formula	symmetry	method	result
AgI3V	No. 148	DFT-HSE06	largest sphere-integrated V moment magnitude 2.71 Bohr magnetons
Cu2IrCl8	P-1	DFT-HSE06	largest sphere-integrated Cu moment magnitude 0.68 Bohr magnetons; largest sphere-integrated Ir moment magnitude 0.56 Bohr magnetons; largest sphere-integrated Cl moment magnitude 0.12 Bohr magnetons